Simulation summary

Task: estimate the r2SCAN ΔSCF on r2SCAN+rVV10 geometries result for an Al atom (bonded to O and 2 C, and to 3 Ru of the surface) of intact adsorbed AlMe2(OiPr) on clean Ru(0001) (coverage 0.99 per nm²) (remark: not checked against measurements; at best metastable, as a reacted form is lower).
Answer: core-level Al 2p3/2 binding-energy shift (relative to Al bonded to O and 2 C in gaseous AlMe2(OiPr), after adding the adsorbate-free surface's work function) -1.54 eV, initial-state part of the Al 2p3/2 shift (relative to Al bonded to O and 2 C in gaseous AlMe2(OiPr), after adding the adsorbate-free surface's work function) 1.35 eV and final-state (screening) part of the Al 2p3/2 shift (relative to Al bonded to O and 2 C in gaseous AlMe2(OiPr), after adding the adsorbate-free surface's work function) -2.89 eV

Task: estimate the HSE06 ΔSCF on r2SCAN+rVV10 geometries result for a surface Al atom (bonded to 3 O, and to Cl of the adsorbate; 0.2 Å below the adsorbate-free surface's top heavy atom) beside reacted HfCl4 (split into Cl3Hf (on Al and O) and Cl (on Al)) on clean a-Al2O3 slab (coverage 0.90 per nm²) (remark: its lab check passed, but had no case like this; one small patch, and a learned potential made the glass; other products may be lower).
Answer: XPS chemical shift of Al 2p3/2 from the substrate component 0.58 eV

Q: What does r2SCAN ΔSCF on r2SCAN+rVV10 geometries give for a surface Al atom (bonded to 3 N, and to N of the adsorbate; level with the adsorbate-free surface's top heavy atom) beside intact adsorbed pyridine on pristine AlN(10-10) (coverage 1.08 per nm²) (remark: its lab check passed, but had no case like this)?
A: The XPS chemical shift of Al 2p3/2 from the substrate component is 0.42 eV, the initial-state contribution to the Al 2p3/2 core-level shift relative to the substrate peak is 0.30 eV and the Al 2p3/2 core-level shift from the substrate line (final-state part only) is 0.12 eV.

Q: What does RPBE ΔSCF on r2SCAN+rVV10 geometries give for a surface Al atom (bonded to 6 Ni and 3 Al, and to O of the adsorbate; 0.2 Å above the adsorbate-free surface's top heavy atom) beside intact adsorbed MoOCl4 on pristine NiAl(110) (coverage 1.08 per nm²) (remark: its lab check passed, but had no case like this; may be in another magnetic state; at best metastable, as a reacted form is lower)?
A: The XPS chemical shift of Al 2p3/2 from the substrate component is 0.32 eV.

Task: estimate the PBEsol ΔSCF on r2SCAN+rVV10 geometries result for a surface Al atom (bonded to 6 Ru and 3 Al, and to S of the adsorbate; 0.2 Å below the adsorbate-free surface's top heavy atom) beside intact adsorbed thiophene on pristine RuAl(110) (coverage 1.00 per nm²) (remark: its lab check passed, but had no case like this; at best metastable, as a reacted form is lower).
Answer: XPS chemical shift of Al 2p3/2 from the substrate component 0.58 eV

Q: What does PBEsol ΔSCF on r2SCAN+rVV10 geometries give for an Al atom (bonded to O and 2 C, and to N of the surface) of intact adsorbed AlMe2(OiPr) on β-Si3N4(0001) surface with 6.0 NH2 and 6.0 NH groups per nm² (coverage 0.67 per nm²) (remark: not checked against measurements)?
A: The Al 2p3/2 core-level binding energy shift ΔE_B referenced to Al bonded to O and 2 C in the free Al(CH3)2(OiPr) molecule is -2.84 eV.

Task: estimate the r2SCAN ΔSCF on r2SCAN+rVV10 geometries result for an Al atom (in C2H6Al; bonded to 2 C, and to O and F of the surface) of reacted AlMe3 (split into C2H6Al (on F and O) and CH3 (on Si)) on am-SiO2 with a surface F concentration of 4.1 at./nm² (coverage 0.69 per nm²) (remark: not checked against measurements; one small patch, and a learned potential made the glass; the surface is metastable, as it has a lower form; other products may be lower).
Answer: E_B(Al 2p3/2) − E_B(Al 2p3/2, Al bonded to 3 C in gaseous AlMe3) 0.53 eV, initial-state part of the Al 2p3/2 shift (relative to Al bonded to 3 C in gaseous AlMe3) 1.06 eV and final-state (screening) part of the Al 2p3/2 shift (relative to Al bonded to 3 C in gaseous AlMe3) -0.53 eV

Q: What does HSE06 ΔSCF on r2SCAN+rVV10 geometries give for an Al atom (bonded to C and 2 Cl, and to Si of the surface) of intact adsorbed AlMeCl2 on bare (100)-oriented silicon surface with asymmetric dimers in a primitive (2×2) pattern (coverage 0.85 per nm²) (remark: not checked against measurements; at best metastable, as a reacted form is lower)?
A: The core-level Al 2p3/2 binding-energy shift (relative to Al bonded to C and 2 Cl in gaseous AlMeCl2) is -2.18 eV.

Task: estimate the PBEsol ΔSCF on r2SCAN+rVV10 geometries result for an Al atom (in C4H10AlO; bonded to O and C, and to Co of the surface) of reacted AlMe2(OiPr) (split into C4H10AlO (on Co and Si) and CH3 (on Si)) on clean CoSi2(111) with the surface stacking sequence Si/Co/Si (coverage 0.91 per nm²) (remark: not checked against measurements; other products may be lower).
Answer: core-level Al 2p3/2 binding-energy shift (relative to Al bonded to O and 2 C in gaseous AlMe2(OiPr), after adding the adsorbate-free surface's work function) -0.90 eV

Task: estimate the PBEsol ΔSCF on r2SCAN+rVV10 geometries result for an Al atom (bonded to 3 C, and to O of the surface) of intact adsorbed AlMe3 on p(2×1)-O/Mo(110) (0.5 ML, threefold hollow) (coverage 0.89 per nm²) (remark: not checked against measurements; at best metastable, as a reacted form is lower).
Answer: core-level Al 2p3/2 binding-energy shift (relative to Al bonded to 3 C in gaseous AlMe3, after adding the adsorbate-free surface's work function) -1.42 eV

Task: estimate the r2SCAN ΔSCF on r2SCAN+rVV10 geometries result for an Al atom (in C5H14AlO; bonded to O and 2 C, and to O of the surface) of reacted AlMe2(OiPr) (turned into C5H14AlO (with H from the slab, on O)) on TiN(111), with a full layer of O in the places of the next N, and H on one O in three (coverage 1.08 per nm²) (remark: not checked against measurements; an idealized termination; other products may be lower; the hole is probably overscreened in this small cell).
Answer: core-level Al 2p3/2 binding-energy shift (relative to Al bonded to O and 2 C in gaseous AlMe2(OiPr), after adding the adsorbate-free surface's work function) -1.87 eV and final-state (screening) part of the Al 2p3/2 shift (relative to Al bonded to O and 2 C in gaseous AlMe2(OiPr), after adding the adsorbate-free surface's work function) -1.67 eV